Relaxed structures from a DFT study of the aqueous cleavage of the Si-O bond of Si(CH2Cl)(CH3)2-OSiH3 (a cluster model of a silylated oxide or low-k film) by acid hydrolysis with H3O⁺; 3 further explicit waters

They can include metastable forms and fragments. Learned potentials proposed many of the starting structures.

The reactants' complex (3 C, 1 Cl, 20 H, 5 O and 2 Si atoms, charge +1, singlet), relaxed in B3LYP-D4 in a continuum of water:
31
pbc="F F F"
C -2.86 -1.507 -0.547
Si -1.279 -0.762 0.073
C -1.154 -0.728 1.923
C 0.207 -1.71 -0.602
Cl 0.311 -1.571 -2.422
O -1.143 0.812 -0.484
Si -1.466 1.689 -1.852
O 2.518 0.876 -1.844
O 0.359 2.391 1.265
O 2.649 -1.048 2.034
O 2.539 1.179 0.721
H -3.728 -0.928 -0.193
H -2.959 -2.539 -0.17
H -2.893 -1.54 -1.647
H -1.204 -1.754 2.323
H -1.985 -0.15 2.358
H -0.206 -0.275 2.253
H 0.149 -2.784 -0.376
H 1.156 -1.321 -0.212
H -2.147 2.938 -1.439
H -0.194 2.025 -2.533
H -2.338 0.914 -2.764
H 2.514 1.024 -0.289
H 2.148 1.679 -2.246
H 1.931 0.159 -2.149
H 0.085 2.307 2.192
H 1.668 1.664 0.986
H 1.789 -1.497 2.058
H 3.257 -1.692 1.635
H 2.569 0.28 1.201
H -0.294 1.869 0.749

The products' complex (3 C, 1 Cl, 20 H, 5 O and 2 Si atoms, charge +1, singlet), relaxed in B3LYP-D4 in a continuum of water:
31
pbc="F F F"
C 2.902 -1.458 0.022
Si 1.801 0.027 -0.081
C 2.634 1.625 0.368
C 1.077 0.236 -1.813
Cl 0.153 -1.241 -2.362
O -1.547 1.378 0.683
Si -1.518 3.031 0.519
O -0.46 -2.544 1.419
O -2.731 -0.284 -1.059
O 0.526 -0.271 0.977
O -2.81 -2.46 0.587
H 3.75 -1.356 -0.675
H 2.355 -2.38 -0.233
H 3.308 -1.568 1.041
H 3.051 1.57 1.386
H 3.459 1.84 -0.331
H 1.927 2.47 0.33
H 1.863 0.402 -2.564
H 0.37 1.077 -1.863
H -0.666 3.534 1.618
H -0.942 3.421 -0.792
H -2.888 3.59 0.631
H -1.465 -2.521 1.07
H 0.025 -3.21 0.9
H -2.053 0.835 0.021
H -3.5 -0.006 -1.582
H -2.04 -0.516 -1.707
H -0.026 -1.613 1.229
H -0.235 0.372 0.953
H -2.888 -1.67 -0.006
H -3.434 -2.309 1.316

The products' complex (3 C, 1 Cl, 20 H, 5 O and 2 Si atoms, charge +1, singlet), relaxed in B3LYP-D4 in a continuum of water:
31
pbc="F F F"
C -1.072 0.168 -1.719
Si -0.641 -0.202 0.037
C -1.046 1.104 1.279
C 1.128 -0.793 0.266
Cl 1.503 -2.232 -0.782
O 1.534 2.7 -0.841
Si 2.461 2.349 -2.159
O 2.476 2.102 1.628
O -1.702 -2.552 2.764
O -1.63 -1.561 0.45
O -2.444 -3.244 -1.227
H -2.147 0.39 -1.811
H -0.831 -0.679 -2.38
H -0.509 1.049 -2.064
H -0.449 2.008 1.088
H -0.828 0.755 2.302
H -2.113 1.372 1.22
H 1.314 -1.101 1.305
H 1.852 -0.012 0.004
H 3.758 3.075 -2.128
H 1.683 2.773 -3.346
H 2.746 0.892 -2.25
H 1.878 2.488 0.065
H 2.607 2.89 2.179
H 1.818 1.574 2.108
H -2.014 -1.908 3.421
H -0.817 -2.816 3.067
H -1.963 -2.253 -0.26
H -1.653 -1.965 1.411
H -1.74 -3.487 -1.851
H -3.16 -2.887 -1.778
